First-principles data

formula	space group	case	theory	remark	highest phonon wavenumber at q = 0 (without LO–TO splitting) [cm-1]
CdZnSeTe	No. 160	-	PET-OMAD-S (machine-learned potential)	without LO-TO splitting	207
Cd3AsBr3	Pm	-	DFT (PBEsol)	without LO-TO splitting	246
MnSc2O	No. 160	-	DFT (PBEsol)	without LO-TO splitting	412
Ba2CaSe3	No. 164	-	r2SCAN meta-GGA	without LO-TO splitting	214
BaAlSnH	No. 156	-	PET-OMat-S+D3(BJ) (machine-learned potential)	without LO-TO splitting	1304
LaHfPd2	No. 123	-	MACE-MPA-0 (machine-learned potential)	without LO-TO splitting	128
MgZn2In2Se6	No. 1	under biaxial strain of +2% in the (100) plane, other dimensions fixed	DFT (PBEsol)	without LO-TO splitting	298
YNiGe2	R-3m	-	PET-OMat-S (machine-learned potential)	without LO-TO splitting	235
LaPtSn3	No. 107	-	r2SCAN meta-GGA	without LO-TO splitting	194
CdI2-type nickel dioxide	-	+1.6% uniaxial deformation along [1-100]	rVV10	doubtful: it relaxed to a cell whose proportions differ from the given one's by over 8%; without LO-TO splitting	607
MgCd2Hg2Te5	No. 160	under biaxial strain of +1% in the (0001) plane	PET-OMat-S+D3(BJ) (machine-learned potential)	without LO-TO splitting	257
fluorite-type nickel disilicide	-	under biaxial strain of +3.6% in the (111) plane, other dimensions fixed	r2SCAN meta-GGA	without LO-TO splitting	308
Ge2TiNbO6	No. 146	-	rVV10	without LO-TO splitting	631
Cu2NiPt	P4/mmm	-	EAM (force field)	without LO-TO splitting	278
InGa3Te3S	P3m1	-	PET-OMAD-S+D3(BJ) (machine-learned potential)	without LO-TO splitting	291
Y2ZnIn	Fm-3m	-	DFT-LDA	without LO-TO splitting	162
Ag2HfAs2	P-3m1	-	PET-OMat-S (machine-learned potential)	without LO-TO splitting	180
AuAlS2	No. 140	at the lattice parameters of InAlS2	r2SCAN meta-GGA	without LO-TO splitting	478
NiSiGe	No. 31	at the lattice parameters of PtSiGe	PET-OMat-S (machine-learned potential)	without LO-TO splitting	292
Ca4PAsO	No. 107	-	DFT (PBEsol)	without LO-TO splitting	446
Co3Al	No. 225	-	DFT (PBEsol)	without LO-TO splitting	360
YAlB	No. 63	-	DFT (PBEsol)	without LO-TO splitting	618
In6NP2As3	No. 156	under biaxial strain of -2% in the (0001) plane	PET-OMAD-S (machine-learned potential)	without LO-TO splitting	502
HRhTe2	No. 31	-	HSE06+D3(BJ)	without LO-TO splitting	2033